{"compound": "Mg4SSeTe2", "space_group": "R3m, no. 160", "method": "GGA-PBEsol", "remark": "without LO-TO splitting", "highest phonon wavenumber at q = 0 (without LO–TO splitting) [cm⁻¹]": 353}
{"compound": "Na2MoO2S2", "space_group": "C2/c, no. 15", "method": "HSE06", "remark": "doubtful: it relaxed to a cell whose proportions differ from the given one's by over 8%; without LO-TO splitting", "highest phonon wavenumber at q = 0 (without LO–TO splitting) [cm⁻¹]": 929}
{"compound": "Rb2PbI4", "space_group": "C2/m, no. 12", "method": "HSE06", "remark": "without LO-TO splitting", "highest phonon wavenumber at q = 0 (without LO–TO splitting) [cm⁻¹]": 95}
{"compound": "Na2SrOsO6", "space_group": "Fm-3m, no. 225", "method": "GGA-PBEsol", "remark": "without LO-TO splitting", "highest phonon wavenumber at q = 0 (without LO–TO splitting) [cm⁻¹]": 863}